Calculated properties

When an O atom (bonded to 2 Ga and 1 Zn; 3.92 Å from the defect) at interstitial H (charge -1; as H on metal; nearest metals Zn at 1.7 Å, Zn at 1.8 Å, Zn at 3.5 Å, Ga at 3.6 Å and In at 3.7 Å) in amorphous InGaZnO4 with a low mass density of 5.24 g cm⁻³ is calculated with DFT-r2SCAN (remark: such values missed their lab check; a learned potential made the glass; usually not the lowest form at this charge; includes a lasting rearrangement of the glass), the quadrupole coupling C_Q of ¹⁷O is 4.12 MHz and the field-gradient asymmetry η is 0.54.